First-principles data

Calculations on a Ga–N defect pair (Ga_In–N_O) in c-In2O3 (charge 0, spin 1/2, on the In site with 6 O at a mean 2.19 Å, about C1 symmetry, nucleus: In with 5 O at 2.15 to 2.23 Å and 1 N at 2.18 Å, 2.18 Å from the atom with the most spin) with hybrid DFT (HSE06) (remark: the sign means little, as η is near 1) yield an indium-115 quadrupole coupling constant eQV_zz/h of 137 MHz and an asymmetry parameter of the electric-field-gradient (EFG) tensor of 0.97.
Calculations on W on Ga's site in InGaZnO4 (space group P2/m) (Ga and Zn ordered in rows, charge +1, spin 1, about Cs symmetry, nucleus: In with 6 O at 2.14 to 2.23 Å, 3.69 Å from the atom with the most spin, mean of 2 alike) with hybrid DFT (HSE06) yield an indium-115 quadrupole coupling constant eQV_zz/h of 153 MHz, an asymmetry parameter of the electric-field-gradient (EFG) tensor of 0.81, a N↑ − N↓ in the atom's Voronoi cell of 0.007 electrons, a local s-channel spin population (PAW-sphere projection) of 0.005 electrons, a p-orbital spin population in the atom's PAW sphere of 0.003 electrons and a d-projected spin magnetization within the atom's PAW sphere of 0.001 electrons.